B3NP2 in Imm2, uniaxial strain ∥ [001]: +1.2%; PET-OMAD-S (machine-learned potential); strain energy per atom: 1.438 meV per atom; uniaxial tensile stress (negative in compression): 4.200 GPa
VRuPtAu in Pmmm, +3% biaxial strain in the (100) plane, other dimensions held; MACE-MPA-0 (machine-learned potential); strain energy per atom: 38.37 meV per atom; mean in-plane stress σ_∥ (positive = tensile): 12.56 GPa
GeIrTi in P-6m2, uniaxial strain ∥ [0001]: +1.5%; PET-OMat-S (machine-learned potential); strain energy per atom: 2.861 meV per atom; uniaxial tensile stress (negative in compression): 3.832 GPa
geikielite (MgO3Ti), uniaxial strain ∥ [0001]: -1.5%; rigid-ion Morse (force field); strain energy per atom: 1.796 meV per atom; uniaxial tensile stress (negative in compression): -3.617 GPa